Calculated properties

Within DFT (LDA), ZrSe2O6 (space group P-3m1) (under biaxial strain of -1.5% in the (0001) plane) is found to have a calculated band gap of 3.7 eV.